Computed values

When 2H-silicon carbide (P63mc, hexagonal) (started as wurtzite) is calculated with GGA-PBE, the energy difference ΔE with respect to the P63mc phase is 3.78 meV/atom.
We ran GGA-PBEsol on NbSiC2 (P3m1) (P3m1 order with 25% unlike pairs) and found that its E_f is 0.04 eV/atom.
We ran r²SCAN on Ga6P2As3Sb (P3m1, trigonal) and found that its N(E) within ~0.4 eV of EF is 0.391 states/eV per atom.
When Ba2AgSb (Fm-3m, cubic) (-0.5% biaxial strain in the (110) plane) is calculated with GGA-PBE (remark: doubtful: the gap is so narrow that the bands may be inverted), the hole effective mass (harmonic mean over directions) is 0.211 mₑ.